Nb4Ba5LiO15 [R-3m, no. 166], S(O) center (site 1 of 3), 1-in-15 replacement; vdW-DF3-opt2; density of electronic states g(E) within roughly 0.4 eV on either side of the Fermi level: 0.151 states/eV per atom
Bi2Te3-type In2Te3, Au(In) center, x_Au = 7.14%; DFT (LDA); density of electronic states g(E) within roughly 0.4 eV on either side of the Fermi level: 0.423 states/eV per atom
D019 GaMn3 [P6_3/mmc, no. 194], Zr(Mn) center, 1-in-18 replacement; DFT-r2SCAN (remark: not the ground state); density of electronic states g(E) within roughly 0.4 eV on either side of the Fermi level: 0.789 states/eV per atom; spin polarization around the Fermi energy: -45.21 %; total spin moment ms of the cell: 56.39 μB; largest single-site spin moment (m_max): 3.638 μB
Ni8Co3Fe [P-31m, no. 162]; DFT (LDA); density of electronic states g(E) within roughly 0.4 eV on either side of the Fermi level: 1.188 states/eV per atom; spin polarization around the Fermi energy: -56.56 %; largest single-site spin moment (m_max): 2.588 μB